Calculated properties

Formula; System; Method; Remark; Result
amorphous Ga-Zn-O with Ga:Zn = 1:1; "Zn atom (neighbours O at 1.96, 1.97, 2.04 and 2.05 Å; nearest metal Zn at 2.65 Å; 3.93 Å from the defect) at an O vacancy (charge +2; the missing O was bonded to 2 Ga and 1 Zn; nearest metals Ga at 3.0 Å, Zn at 3.0 Å, Ga at 3.0 Å, Ga at 3.0 Å and Ga at 3.7 Å)"; LAK on r2SCAN geometries; "such values missed their lab check; a learned potential made the glass; includes a lasting rearrangement of the glass"; "C_Q(⁶⁷Zn) -17.2 MHz; electric-field-gradient (EFG) asymmetry η 0.77"
a-InGaZnO (In:Ga:Zn = 1:3:6); "Zn atom (bonded to 5 O; 3.63 Å from the defect) at interstitial H (charge -1; as H on metal; nearest metals Zn at 1.7 Å, Ga at 1.7 Å, Zn at 2.5 Å, Zn at 2.9 Å and Zn at 3.1 Å)"; r2SCAN meta-GGA; "such values missed their lab check; a learned potential made the glass; usually not the lowest form at this charge"; "C_Q(⁶⁷Zn) -21.4 MHz; electric-field-gradient (EFG) asymmetry η 0.60"
a-InGaZnO (In:Ga:Zn = 2:1:3); Zn atom (bonded to 4 O at 1.89 to 2.03 Å), undefected host, quenched structure no. 5; HSE06 on r2SCAN geometries; "such values missed their lab check; a learned potential made the glass"; C_Q(⁶⁷Zn) -25.5 MHz
a-InGaZnO (In:Ga:Zn = 2:3:1); "Zn atom (bonded to 4 O; 2.24 Å from the defect) at an O vacancy holding one H (charge +1; as H on metal; the missing O was bonded to 1 In, 2 Ga and 1 Zn; nearest metals Ga at 1.8 Å, Zn at 2.2 Å, In at 2.4 Å, Ga at 3.1 Å and Zn at 3.5 Å)"; HSE06 on r2SCAN geometries; "such values missed their lab check; a learned potential made the glass; includes a lasting rearrangement of the glass"; C_Q(⁶⁷Zn) 20.4 MHz